| compound | symmetry | theory | D(E) averaged from about 0.4 eV below to about 0.4 eV above EF [states/eV per atom] |
|---|---|---|---|
| TiIrO4 | P21/c | PBE+U | 0.443 |